Computed values

Cd3SeTe2 [Cm] | PBE | average volume per atom 34.0 Å3/atom